Simulation summary

1. RbMnP (100) in P4/nmm, 13.4 Å thin film: LDA net magnetization 0.68 μB/atom
2. Pt₅Al (110) in P4/mmm, 9.8 Å thin film: MEAM (force field) surface energy 2.15 J/m2
3. Sr3CaAg8Al8 in I4mm: HISS density of states N(E) averaged over approximately EF ± 0.4 eV 0.423 states/eV per atom, mixing energy relative to SrAg₂Al₂ and CaAg₂Al₂ in the P4/nmm structure -0.026 meV per atom
4. CdHg3S2Te2 in Amm2, neutral Te vacancy (next to 4 Hg), 32-atom cell, from the pure elements: r2SCAN+SOC (remark: doubtful: it includes the strain energy of another functional's geometry) formation energy E_f 1.52 eV
5. TaNbMoMn in P4mm: r2SCAN+rVV10 theoretical band gap Eg 0.00 eV
6. Ba5Ga2Bi5 in C2/m: HISS theoretical band gap Eg 0.00 eV
7. Sr₅Zn₆ in Cmmm, neutral vacancy on the Zn sublattice (VZn) (site 1 of 3), periodic cell with 33 atoms: r2SCAN density of states N(E) averaged over approximately EF ± 0.4 eV 0.800 states/eV per atom
8. Na₂CdBr₄ in Cmmm: HISS+SOC theoretical largest gap near EF 4.799 eV, theoretical highest occupied to lowest unoccupied eigenvalue gap 4.799 eV
9. CeCoGe₃ (100) in I4mm, 10.6 Å thin film: PBEsol work function Φ 4.07 eV
10. MnAuCu₆ in P6̄m2: HSE06 (remark: not the ground state) density of states N(E) averaged over approximately EF ± 0.4 eV 0.261 states/eV per atom, spin polarization around the Fermi energy 0.82 %, maximum atom-resolved spin moment 4.415 μB
11. Pd₅Ag₂Bi in C2/m, neutral antisite Ag on the Pd sublattice (AgPd) (next to 4 Ag, 2 Bi and 6 Pd), pure-element reservoirs, 32-atom supercell: r2SCAN formation energy E_f 0.38 eV
12. 2H-niobium disulphide in P6₃/mmc, La substitutional on Nb (LaNb), 1/8 substitution: rVV10 energy of substitution 0.86 eV
13. SrHfPd2 in P4/mmm: PBEsol frequency of the lowest Γ-point optical mode (negative values denote imaginary frequencies) 65.63 cm⁻¹
14. MgMn2SnO6 in R3: HISS theoretical highest occupied to lowest unoccupied eigenvalue gap 1.745 eV, maximum atom-resolved spin moment 4.288 μB
15. Zr₂Ni₂InSb in I4̄2d: HSE06 formation energy -0.76 eV atom⁻¹
16. Hf3Zr2VN6 in P4mm, neutral V vacancy, 48-atom cell, from the pure elements: r2SCAN (remark: not the ground state) formation energy E_f 0.91 eV
17. Co2NiGa3 in P4/mmm, (110) surface, 5.9 Å film: PBEsol+DMFT maximum PM-phase persistent d-shell moment 0.459 μB, max. instantaneous d moment 1.457 μB, mass enhancement m*/m 1.663
18. CdSn₂ZnO₄ in Pm, P substitutional on O (PO) (next to 1 Cd and 3 Sn), 1/16 substitution: r2SCAN+D3(BJ) cell parameter a 4.726 Å, b-axis length 3.359 Å, cell parameter along the c axis 7.864 Å, average distance from the impurity site to the 4 nearest atoms 2.624 Å, relative variation of the volume per atom 3.104 %
19. LaSnO, slab cut parallel to the (100) plane, approximately 10 Å thick, indexed in the ordered unit cell, with Gd on the outermost La sites: PBEsol average distance from each atom to its closest neighbor 2.486 Å, thickness excluding van der Waals radii 8.035 Å, shortest interatomic distance between a substituted site and the remainder of the film 2.148 Å
20. Ti₂Rh in I4/mmm, Ga substitutional on Rh (GaRh), 1/9 substitution: LDA density of states N(E) averaged over approximately EF ± 0.4 eV 0.644 states/eV per atom
21. CaRhBi₂ (100) in P4/nmm, 6.8 Å thin film: PBEsol surface energy 0.76 J/m2
22. Nb₁₆CuPt in Cmmm: r2SCAN average nearest-neighbor distance around Cu (CN = 8) 2.804 Å
23. Y₃NiAl₃Ge₂ (101̄0) in P6̄2m, 11.9 Å thin film: optB86b-vdW work function Φ 3.24 eV
24. MnAgAl₂ (110) in P4/mmm, 3.9 Å thin film: r2SCAN average distance from each atom to its closest neighbor 2.695 Å, film thickness measured between the outermost atomic centers 2.292 Å, minimum interatomic distance 2.677 Å